DFT results

formula, method, electron barrier from the first layer into the second [eV], hole barrier from the first layer into the second [eV], calculated first layer's gap [eV], calculated second layer's gap [eV]
"In0.9375Al0.0625As0.125P0.875/In0.4375Ga0.5625As0.75P0.25 interface, pseudomorphic on InP(110)", HSE06 + SOC, -0.256, -0.364, 1.359, 0.739
"Si1−xGex (x = 0.65625)/Si interface, pseudomorphic on Si(110)", HSE06 + SOC, -0.130, 0.712, 0.541, 1.123
"InxAl1−xAs (x = 0.625)/InxGa1−xAs (x = 0.6875) interface, pseudomorphic on In0.6875Ga0.3125As(001)", HSE06 + SOC, -0.460, -0.180, 1.098, 0.457
"InxAl1−xP (x = 0.5625)/In0.25Al0.75As0.3125P0.6875 interface, pseudomorphic on GaAs(110)", HSE06 + SOC, -0.042, 0.009, 2.103, 2.070